Calculated properties

- Si₄O₅N₂ (amorphous), reaction Si-N + H2 → Si-H + H-N of one molecule with one Si-N bond, at one 1.71 Å bond picked as typical, with the attacked Si bonded to 1 O and 3 N, and the leaving N to 3 Si at angles of 113° and 119° to the bond, at the transition state: r²SCAN+rVV10 (remark: a learned potential made the glass; the attacked bond doesn't fully break) imaginary wavenumber with the rest of the glass held still 1370 cm-1, distance from the attacked Si to the leaving N 1.86 Å, distance from the attacked Si to the molecule's attacking H 1.67 Å, distance from the molecule's attacking H to the transferred H 1.15 Å, distance from the leaving N to the transferred H 1.22 Å
- α-cristobalite SiO2(101) with 4.9 single silanols per nm², reaction O-SiH2(NEt2)* + OH → O-SiH2(NEtCHMe)* + H2O (hydrogen abstraction by a radical; following O-H* + SiH2(NEt2)2 → O-SiH2(NEt2)* + HNEt2; the grafted Si is bonded to one O of the surface), 1.63 nm² cell: HSE06-D3(BJ)//r²SCAN+rVV10 with a CCSD(T) cluster correction (remark: not checked against measurements; no saddle was found) overall barrier (largest rise from any state to a later one, desorption included) 0.18 eV
- (010) surface of fluorinated β-Ga₂O₃, 11.6 F atoms/nm², ligand transfer F* + SiCl2(CH3)2 → Cl* + SiFCl(CH3)2, which hands Cl to a top Ga atom (originally bonded to 3 F and 2 O), 1.37 nm² cell: r²SCAN+rVV10 (remark: not checked against measurements; the ligand ends on another atom; the surface is metastable, as it has a lower form) reaction energy (from the separated reactants to the separated products) -0.80 eV, desorption energy of the gaseous product 0.42 eV
- a free-standing (0001) film of 7 cation layers cut from wurtzite (P63mc) ZnO, 2×2 cell, with 2 × (OH⁻ added on the positive face and H⁺ added on the negative face), doped with 1 Be for Zn per 36 Å² cell, dopants in the middle layers: PBEsol on r²SCAN+rVV10 geometries (remark: not checked against measurements) solution energy (taking up wurtzite BeO and giving off wurtzite ZnO) 0.698 eV per Be
- β-Si₃N₄ (space group P6₃/m, hexagonal), Ti(Si)-C(Si), net spin 0 μB at charge -2 and 1 μB at charge -3, in a metastable form at charge -3: HISS (remark: the spin is unsure; this method missed its lab check) transition level above valence band (-2/-3) 5.31 eV, transition level below conduction band (-2/-3) 1.32 eV
- bare m-HfO₂(001) surface, surface Hf atom (bonded to 5 O, and to N of the adsorbate; 0.8 Å below the adsorbate-free surface's top heavy atom) beside intact adsorbed N2H4, coverage 0.95 per nm²: PBEsol ΔSCF on r²SCAN+rVV10 geometries (remark: its lab check passed, but had no case like this; the surface is metastable, as it has a lower form; less sure for a transition metal in a compound) core-level Hf 4f7/2 binding-energy shift (relative to the substrate's own line) 0.16 eV
- gaseous SBr2, name: sulfur dibromide: binary-encounter-Bethe (BEB) theory on G0W0 levels//ωB97X-D3(BJ) (remark: this method missed its lab check) peak total electron-impact ionization cross section 12.3 Å²
- a-In₂O₃, O atom (bonded to 4 In; 2.62 Å from the defect) at an O vacancy (charge +2; the missing O was bonded to 4 In; nearest metals In at 2.5 Å, In at 2.5 Å, In at 2.5 Å, In at 2.7 Å and In at 3.5 Å): r²SCAN (remark: such values missed their lab check; a learned potential made the glass; the sign means little, as η is near 1) quadrupole coupling C_Q of ¹⁷O -1.47 MHz, field-gradient asymmetry η 0.94